First-principles data

formula, functional, remark, minimum intralayer buckling δ_min of the nitride planes [angstrom], depth of the confined electron gas [angstrom], subband level spacing ΔE_sub [eV]
HfN/AlN (14 ML)/GaN at −1% strain with In in channel layer 4, PBEsol, planes in order from the GaN, 0.57, 7.44, 1.02